Simulation summary

We ran CCSD(T)//ωB97X-D3(BJ) on the protonolysis reaction SnCl4 + HN(CH3)2 → Sn(N(CH3)2)Cl3 + HCl in the gas phase (remark: the same calculation in ωB97M-V missed its lab check on activation energies; the saddle lies below the separated products; its basis overbinds saddles with such heavy atoms, so the barrier is probably too low) and found that its activation enthalpy ΔH‡ at 298 K for the singlet pathway from isolated reactants is 27.5 kJ mol⁻¹.
We ran r2SCAN-D4//ωB97X-D3(BJ) on the gas-phase protolysis Co(EtCp)2 + CH3OH → Co(CH3O)(EtCp) + EtCpH (EtCpH: 1-ethylcyclopentadiene) (remark: the same calculation in ωB97M-V missed its lab check on activation energies; the saddle lies below the separated products) and found that its enthalpy of activation at 298 K relative to the separated reactants on the quartet path is 86.0 kJ mol⁻¹.
We ran r2SCAN-D4//ωB97X-D3(BJ) on the gas-phase formation of In(CH3)(NH2)2 and CH4 from In(CH3)2(NH2) and NH3 by protonolysis (remark: the same calculation in ωB97M-V missed its lab check on activation energies) and found that its activation enthalpy ΔH‡ at 298 K for the singlet pathway from isolated reactants is 72.5 kJ mol⁻¹.
We ran r2SCAN-D4//ωB97X-D3(BJ) on the gas-phase protolysis Ga(CH3)2(NH2) + NH3 → Ga(CH3)(NH2)2 + CH4 (remark: the same calculation in ωB97M-V missed its lab check on activation energies) and found that its activation enthalpy ΔH‡ at 298 K for the singlet pathway from isolated reactants is 73.4 kJ mol⁻¹.